Compound & Case & Functional & Initial-state Bader charge of Al (no core hole) [e] & Atoms-in-molecules (AIM) charge on Al with the core vacancy present and its charge counted [e] & Spread of the Al 2p3/2 initial-state shifts across like atoms (highest minus lowest) [eV] \\
\hline
chlorinated α-Al2O3(0001), with 5.1 terminal Cl and 5.1 bridging OH per nm² & surface Al atom (bonded to 6 O; 3.6 Å below the surface's top heavy atom; one of 14 alike) & r2SCAN on r2SCAN+rVV10 geometries & 2.51 & 2.99 & 0.31 \\